VZn2O4 (P4122)
functional: r²SCAN
energy of formation: -2.04 eV per atom

Al2Zn3Sr3 (Cmcm)
functional: r²SCAN
density: 4.10 g/cm³
energy above competing phases: 19 meV/atom
cohesive energy: 2.37 eV/atom
states at Fermi level: 0.49 per eV per atom

Al3BC (P63cm)
functional: r²SCAN
shear modulus: 140 GPa
Young's modulus: 321 GPa

RhSbAs (P21/c)
functional: HSE06 with spin-orbit coupling where it matters, at 300 K
density-of-states mass of the holes in HSE06: 1.13 mₑ

ordered Sc0.5Al0.5N (Pmc21)
functional: HSE
calculated band gap: 4.26 eV

monazite-type lanthanum chromate(V), (001)-oriented surface
functional: r2SCAN+rVV10
semilocal electron affinity: 4.79 eV
semilocal ionisation energy: 5.11 eV

(110) zinc-blende boron monoarsenide surface
functional: the study of adsorption in HSE06 (starting from r2SCAN's structures)
adsorption energy of O by HSE06: 0.04 eV
adsorption energy of S by HSE06: -0.37 eV
adsorption energy of O less that of S by HSE06: 0.41 eV

(301) NbRuSr2O6 surface (I4/m)
functional: r²SCAN
surface energy: 1.46 J/m²

EuZnIn3 (I4mm)
functional: r2SCAN+rVV10
shear modulus: 31 GPa
Young's modulus: 77 GPa

VCdCuO4 (Cmcm)
functional: r2SCAN+U+rVV10
net moment: 0.00 μB per atom

Cr5B3 (I4/mcm)
functional: r²SCAN
shear modulus: 216 GPa
Young's modulus: 526 GPa

MoTaO4 (Cmmm)
functional: r2SCAN+U
shear modulus: 87 GPa
Young's modulus: 231 GPa

Y2Si2O7 (YDS) (P21/c), (10-2)-oriented surface
functional: r²SCAN
surface energy: 0.96 J/m²

TlMgF3 (thallium magnesium trifluoride) (P63/mmc)
functional: r²SCAN
volume: 14.1 Å³ per atom

trechmannite (AgAsS2), gap: HSE06, wavelength: 589, thickness: 500
functional: r2SCAN+rVV10 with independent particles and HSE06's gap
spread of the onset of absorption between polarisations: 0.02 eV
absorption coefficient at 589 nm: 0.00 per μm
limiting solar efficiency of a film 500 nm thick: 13.0 %
electronic permittivity by independent particles: 8.11

CuNi5Si3 (P63/mcm)
functional: r²SCAN
density: 7.53 g/cm³
energy above competing phases: 37 meV/atom
cohesive energy: 5.00 eV/atom
states at Fermi level: 0.39 per eV per atom

NiZnLa2O6 (R-3)
functional: HSE
net moment: 0.00 μB per atom

(110) NiNdGe2 surface (Cmcm), no spin
functional: r²SCAN
work function: 3.16 eV

MgZnGa (C2/m)
functional: r²SCAN
mean energy of a set of vacancies: 0.38 eV

Zr2ON2 (C2/m)
functional: HSE
energy of formation: -2.21 eV per atom

Ho2Ni2In (Cmmm)
functional: r2SCAN+rVV10
shear modulus: 42 GPa
Young's modulus: 110 GPa

NbCoO4 (C2/m)
functional: r²SCAN
calculated least direct gap: 1.16 eV

KTP-type RbSnO5As
functional: r²SCAN
energy of formation: -1.78 eV per atom

PbNi2Ho2 (Cmmm)
functional: r²SCAN
remark: 4f moments left out
net moment: 0.00 μB per atom